DFT results

## B2NP (P3m1), (11-20) surface, 5.8 Å slab
PBE results
surface energy γ: -0.5 J/m^2

## cupric oxide (CuO) (P4_2/mmc), (101) surface, 7.7 Å slab
rev-vdW-DF2 results
remark: doubtful: it includes the strain energy of another functional's geometry
surface energy γ: 0.9 J/m^2

## TiTa (Cmmm), (010) surface, 9.2 Å slab
PET-OMat-S (machine-learned potential) results
surface energy γ: 1.8 J/m^2

## CsCl-type LiAg, (110) surface, 9.0 Å slab
LDA results
remark: doubtful: it includes the strain energy of another functional's geometry
surface energy γ: 0.8 J/m^2

## Al2GaAs3 (Imm2), (010) surface, 6.1 Å slab
SCAN results
remark: doubtful: it includes the strain energy of another functional's geometry
surface energy γ: 0.9 J/m^2

## VPtNi (C2/c), (001) surface, 10.7 Å slab
PET-OMat-S (machine-learned potential) results
surface energy γ: 2.0 J/m^2

## tantalum nitride (TaN) (P6_3/mmc), (10-10) surface, 10.2 Å slab
AM05 results
remark: doubtful: it includes the strain energy of another functional's geometry
surface energy γ: 2.7 J/m^2

## β-iron monoboride, (001) surface, 4.0 Å slab
LDA results
remark: doubtful: it includes the strain energy of another functional's geometry
surface energy γ: 3.6 J/m^2

## nisbite (nickel diantimonide), (010) surface, 12.8 Å slab
MACE-MPA-0 (machine-learned potential) results
surface energy γ: 0.6 J/m^2

## Ti (P6/mmm), (0001) surface, 10.3 Å film
PBE results
remark: doubtful: it includes the strain energy of another functional's geometry
surface energy γ: 2.5 J/m^2
experiment: Ti (P63/mmc): mean surface energy = 1.7 J/m²

## L11 PtCu, (10-10) surface, 4.7 Å slab
r2SCAN results
remark: doubtful: it includes the strain energy of another functional's geometry
surface energy γ: 2.0 J/m^2

## rutile germanium dioxide (P4_2/mnm), (101) surface, 12.1 Å slab
r2SCAN+D3(BJ)-ATM results
surface energy γ: 1.9 J/m^2